At the optB88-vdW level, In2AlGa2As4Bi (#20) (remark: doubtful: it includes the strain energy of another functional's geometry) shows a ΔH_mix relative to In2Al3As4Bi (I-4m2) and In2Ga3As4Bi (I-4m2) of 7.912 meV/atom.